layer of surface-bound methylcyclopentadienyl groups on (111)-oriented iridium, surface cell area 1.03 nm² by rev-vdW-DF2 (remark: a forced packing, past saturation) => Φ at 3.9 adsorbates per nm² 3.56 eV, layer-averaged Bader charge of the adsorbates at a surface density of 3.9 nm⁻² -0.23 e
CoSi2 in Fm-3m, free-standing 3.1 nm thick (100) film, 23 atomic layers, both faces Si-terminated by DFT-r2SCAN (remark: this method missed its lab check on elements' work functions) => work function 4.81 eV
BH-covered Mo(321), surface cell area 1.11 nm² by rev-vdW-DF2 => Φ at 8.1 adsorbates per nm² 4.71 eV, layer-averaged Bader charge of the adsorbates at a surface density of 8.1 nm⁻² -0.51 e, Φ at 10.8 adsorbates per nm² 4.97 eV, layer-averaged Bader charge of the adsorbates at a surface density of 10.8 nm⁻² -0.49 e, Φ at 13.5 adsorbates per nm² 4.78 eV, layer-averaged Bader charge of the adsorbates at a surface density of 13.5 nm⁻² -0.42 e
Al in Fm-3m, No. 225, free-standing (111) slab, 2.3 nm thick,, 10-layer slab by DFT-r2SCAN (remark: this method missed its lab check on elements' work functions) => work function 4.05 eV
clean Pt(111), inhibitor layer of trimethoxy(propyl)silane (bound by Si(nPr)(OMe)3 → SiC6H15O3* + ½ H2), grafting density 0.6 molecules/nm², 1.67 nm² simulation cell by r²SCAN+rVV10 => work function 4.55 eV
N,N'-dimethylacetamidinate on NiSi(111) with mixed Ni–Si termination, 1.16 nm² cell, Me-amd: N,N'-dimethylacetamidinate by rev-vdW-DF2 => Φ at 3.5 adsorbates per nm² 1.84 eV, layer-averaged Bader charge of the adsorbates at a surface density of 3.5 nm⁻² -0.84 e
nickel silicide (NiSi2) in Fm-3m, No. 225, suspended 0.86 nm diameter [100]-oriented nanowire, 24 atoms per unit cell, composition Ni8Si16 by DFT-r2SCAN (remark: this method missed its lab check on elements' work functions; magnetic here, unlike the bulk, perhaps spuriously) => work function 4.88 eV
atomic F adlayer on N/Ti-terminated TiN(100), surface cell area 1.07 nm² by rev-vdW-DF2 (remark: the surface itself rearranges; at best metastable in rev-vdW-DF2; may be far too high, as forms that rebuild the surface were set aside) => Φ at 16.8 adsorbates per nm² 7.62 eV, layer-averaged Bader charge of the adsorbates at a surface density of 16.8 nm⁻² -0.56 e